Rb2H2Te (C2/c), +0.8% (100) biaxial strain by mBEEF → E(ε) − E(0) 0.157 meV per atom, mean in-plane stress σ∥ (positive = tensile) 0.117 GPa
Ag2TlBiCl6 (R3), +2% (0001) biaxial strain by vdW-DF3-opt1 → E(ε) − E(0) 1.392 meV per atom, mean in-plane stress σ∥ (positive = tensile) 0.436 GPa